Computed values

amorphous indium gallium zinc oxide with an atomic ratio of In:Ga:Zn = 10:1:1, In atom (bonded to 6 O; 3.37 Å from the defect) at an O vacancy holding one H (charge +1; as H on metal; the missing O was bonded to 4 In; nearest metals In at 2.1 Å, In at 2.2 Å, In at 2.3 Å, In at 2.6 Å and In at 3.5 Å) by r2SCAN (remark: not checked against measurements; a learned potential made the glass; without the cell's charged background, about 0.2 eV higher per unit of positive charge; with the core hole its sign may differ) => initial-state chemical shift of the In 1s binding energy from its mean in the defect-free film 0.05 eV, initial-state In 1s core-level binding energy shift relative to the same atom in the defect-free structure 0.15 eV
amorphous indium gallium zinc oxide with an atomic ratio of In:Ga:Zn = 2:1:1, In atom (bonded to 6 O; 3.97 Å from the defect) at an O vacancy (charge +2; the missing O was bonded to 3 In and 1 Zn; nearest metals In at 2.2 Å, In at 2.6 Å, Zn at 2.7 Å, In at 2.7 Å and In at 3.3 Å) by r2SCAN (remark: not checked against measurements; a learned potential made the glass; includes a lasting rearrangement of the glass; without the cell's charged background, about 0.2 eV higher per unit of positive charge; with the core hole its sign may differ) => initial-state chemical shift of the In 1s binding energy from its mean in the defect-free film -0.14 eV, initial-state In 1s core-level binding energy shift relative to the same atom in the defect-free structure 0.29 eV